Q: What does DFT (r2SCAN) give for the (331) surface of LuOF [F-43m]?
A: The surface energy γ is 1.09 J/m2.